Computed values

The (101) surface of AuZr<sub>4</sub>P in No. 124 (4.1 Å film) was studied in PET-OMAD-S (machine-learned potential), where its surface energy per unit area equals 1.62 J/m^2. The (11-20) surface of Al3PAs2 in P3m1 (4.0 Å film) was studied in PBE+D3 (remark: doubtful: it includes the strain energy of another functional's geometry), where its surface energy per unit area equals 0.77 J/m^2. Within DFT (PBEsol), the (11-20) surface of WC-type MoP (6.4 Å film) is found to have a surface energy per unit area of 2.65 J/m^2. Within DFT (PBE), the (11-20) surface of BP in No. 166 (8.1 Å film) is found to have a surface energy per unit area of 1.94 J/m^2. Within optB88-vdW, the (110) surface of IrLaP in No. 109 (4.4 Å film) (remark: doubtful: it includes the strain energy of another functional's geometry) is found to have a surface energy per unit area of 1.26 J/m^2. Within DFT (PBEsol), the (010) surface of Hf<sub>4</sub>CN<sub>3</sub> in No. 12 (6.4 Å film) is found to have a surface energy per unit area of 3.34 J/m^2. The (010) surface of Ge<sub>2</sub>SiC<sub>3</sub> in No. 8 (9.6 Å film) was studied in MACE-MPA-0 (machine-learned potential), where its surface energy per unit area equals 0.87 J/m^2. Within PET-OMat-S (machine-learned potential), the (100) surface of orthorhombic NiGe (10.6 Å film) is found to have a surface energy per unit area of 1.63 J/m^2. Within DFT (PBE), the (11-20) surface of Pb<sub>3</sub>Si<sub>5</sub> in No. 160 (10.7 Å film) is found to have a surface energy per unit area of 0.58 J/m^2. The (11-20) surface of α-NiS (3.4 Å film) was studied in DFT (PBEsol), where its surface energy per unit area equals 0.28 J/m^2. Within MEAM (force field), the (001) surface of MnFe<sub>2</sub> in No. 139 (21.1 Å film) is found to have a surface energy per unit area of 2.30 J/m^2. The (11-20) surface of GaAl4As3Sb2 in R3m (8.3 Å film) was studied in DFT-LDA (remark: doubtful: it includes the strain energy of another functional's geometry), where its surface energy per unit area equals 0.75 J/m^2. The (001) surface of ordered NiGe<sub>0.5</sub>Si<sub>0.5</sub> in No. 4 (9.4 Å film) was studied in PET-OMat-S (machine-learned potential), where its surface energy per unit area equals 0.74 J/m^2. The (100) surface of ordered Ga<sub>0.2</sub>Al<sub>0.8</sub>P in No. 82 (13.0 Å film) was studied in DFT (PBEsol), where its surface energy per unit area equals 1.55 J/m^2. The (11-20) surface of WC-type NbN in P-6m2 (10.2 Å film) was studied in DFT-LDA, where its surface energy per unit area equals 3.40 J/m^2. Within PET-OMAD-S (machine-learned potential), the (11-20) surface of CdZn2Se3 in P3m1 (8.1 Å film) is found to have a surface energy per unit area of 0.33 J/m^2.